According to r2SCAN+rVV10 shifted to the HSE06 gap, CsZnBr3 [C2/m, no. 12] has an onset of direct absorption at 1 per μm of 5.07 eV, a theoretical onset above band gap of 0.09 eV, an onset of direct absorption at 10 per μm of 5.76 eV, a direct absorption at 589 nm of 0.00 per μm and an efficiency of an ideal solar cell 0.5 μm thick by direct absorption of 0.0 %.
According to r2SCAN+rVV10 shifted to the HSE06 gap, C3H11N6O3PS2 [P-1] has an onset of direct absorption at 1 per μm of 4.84 eV, a theoretical onset above band gap of 0.08 eV, an onset of direct absorption at 10 per μm of 5.24 eV, a direct absorption at 589 nm of 0.00 per μm and an efficiency of an ideal solar cell 0.5 μm thick by direct absorption of 0.0 %.
According to r2SCAN+rVV10 shifted to the HSE06 gap, C13H19NO3 [P21, no. 4] has an onset of direct absorption at 1 per μm of 4.67 eV, a theoretical onset above band gap of 0.15 eV, an onset of direct absorption at 10 per μm of 5.08 eV, a direct absorption at 589 nm of 0.00 per μm and an efficiency of an ideal solar cell 0.5 μm thick by direct absorption of 0.0 %.
According to r2SCAN+rVV10 shifted to the HSE06 gap, Cs6AuBr2Cl3 [C2/m, no. 12] has an onset of direct absorption at 1 per μm of 4.12 eV, a theoretical onset above band gap of 0.11 eV, an onset of direct absorption at 10 per μm of 4.12 eV, a direct absorption at 589 nm of 0.00 per μm and an efficiency of an ideal solar cell 0.5 μm thick by direct absorption of 0.0 %.
According to r2SCAN+rVV10 shifted to the HSE06 gap, CsKHgBr4 [P21/m, no. 11] has an onset of direct absorption at 1 per μm of 3.50 eV, a theoretical onset above band gap of 0.03 eV, an onset of direct absorption at 10 per μm of 3.95 eV, a direct absorption at 589 nm of 0.00 per μm and an efficiency of an ideal solar cell 0.5 μm thick by direct absorption of 1.2 %.
At the r2SCAN shifted to the HSE06 gap level, LiTiO(PO4) [P-1] shows an onset of direct absorption at 1 per μm of 5.08 eV, a theoretical onset above band gap of 0.09 eV, an onset of direct absorption at 10 per μm of 5.25 eV, a direct absorption at 589 nm of 0.00 per μm and an efficiency of an ideal solar cell 0.5 μm thick by direct absorption of 0.0 %.
At the r2SCAN+U shifted to the HSE06 gap level, NaLi2UCl6 [R3, no. 146] shows an onset of direct absorption at 1 per μm of 3.48 eV, a theoretical onset above band gap of 0.01 eV, an onset of direct absorption at 10 per μm of 3.77 eV, a direct absorption at 589 nm of 0.00 per μm and an efficiency of an ideal solar cell 0.5 μm thick by direct absorption of 1.3 %.
At the r2SCAN+U shifted to the HSE06 gap level, cerium arsenate (CeAsO4) [I41/amd, no. 141] shows an onset of direct absorption at 1 per μm of 5.55 eV, a theoretical onset above band gap of 1.98 eV, an onset of direct absorption at 10 per μm of 7.19 eV, a direct absorption at 589 nm of 0.00 per μm and an efficiency of an ideal solar cell 0.5 μm thick by direct absorption of 0.1 %.